{"formula": "Ta3V3Pt2", "sg": "R32", "xc": "SCAN+rVV10", "remark": "doubtful: it includes the strain energy of another functional's geometry", "ΔE_mix vs. Pm-3n V3Pt and Pm-3n Ta3Pt [meV/atom]": 17.44}
{"formula": "Ta5VPt2", "sg": "P-4m2", "xc": "SCAN+rVV10", "remark": "doubtful: it includes the strain energy of another functional's geometry", "ΔE_mix vs. Pm-3n V3Pt and Pm-3n Ta3Pt [meV/atom]": 9.599}